1. As_2O≡Ga• centre near the interface of Al2O3 on cation-terminated In0.5Ga0.5As(001), 0.5 Å into the In0.5Ga0.5As from interface 2, the lower cation-terminated (001) face of In0.5Ga0.5As against Al2O3, total charge 0, reaction: Ga• + HF → Ga-F + H: r²SCAN+rVV10 (remark: one path at one site in one model; not checked against measurements) reaction energy from separated reactants to separated products 0.33 eV
2. near-interface Ge dangling-bond defect backed by one Ge and two O in GeO2 on Ge(001) (model 2), 1.1 Å into the amorphous GeO2 from interface 1, total charge 0, reaction: Ge• + HCl → Ge-Cl + H: RPBE (remark: one path at one site in one model; may include a change elsewhere in the stack; not checked against measurements) reaction energy from separated reactants to separated products 2.02 eV
3. a Si dangling bond (backed by two Si and one O) near the interface of HfO2 on Si(001), 0.6 Å into the Si from interface 2, the lower (001) face of Si against HfO2, total charge 0, reaction: Si• + HF → Si-F + H: RPBE (remark: one path at one site in one model; not checked against measurements) reaction energy from separated reactants to separated products 0.12 eV
4. dangling bond on an As atom bonded to three Ga, near the HfO2–GaAs(110) interface, 1.2 Å into the GaAs from interface 2, the lower (110) face of GaAs against HfO2, total charge 0, reaction: As• + HCl → As-Cl + H: RPBE (remark: one path at one site in one model; not checked against measurements) reaction energy from separated reactants to separated products 2.84 eV
5. C dangling bond on a hollow-site C adatom back-bonded to three Si, near the interface of SiO2 with the polar (0001) and (000-1) faces of 4H-SiC (model 4), 0.5 Å into the amorphous SiO2 from interface 1, the Si face, (0001), of 4H-SiC against SiO2, total charge 0, reaction: C• + H2 → C-H + H: HSE (remark: one path at one site in one model; this method missed its lab check) reaction energy from separated reactants to separated products -0.12 eV
6. interfacial Si dangling bond (O₂Si back-bonds) at the Si(110)/SiO2 interface, 1.4 Å into the amorphous SiO2 from interface 1, total charge 0, reaction: Si• + HF → Si-F + H: HSE (remark: one path at one site in one model; not checked against measurements) reaction energy from separated reactants to separated products -0.58 eV
7. SiO2 on Si0.75Ge0.25(110) strained to Si, Si dangling bond (backed by three Si, a centre of the Pb family) near the interface, 0.9 Å into the Si0.75Ge0.25 from interface 1, total charge 0, reaction: Si• + HF → Si-F + H: r²SCAN (remark: one path at one site in one model; not checked against measurements) reaction energy from separated reactants to separated products 0.26 eV
8. SiO2 on strained Si0.5Ge0.5(001), lattice-matched in-plane to Si, Si dangling bond (backed by two Si and one Ge, a model of the Pb1 centre) near the interface, 1.0 Å into the Si0.5Ge0.5 from interface 1, total charge 0, reaction: Si• + HF → Si-F + H: LC-ωPBE (remark: one path at one site in one model; not checked against measurements) reaction energy from separated reactants to separated products 0.47 eV
9. undercoordinated In with one dangling bond, two bonds to As and one to O near the interface of HfO2-capped, In-terminated InAs(001), 0.3 Å into the InAs from interface 1, the upper cation-terminated (001) face of InAs against HfO2, total charge 0, reaction: In• + HCl → In-Cl + H: RPBE (remark: one path at one site in one model; not checked against measurements) reaction energy from separated reactants to separated products 1.89 eV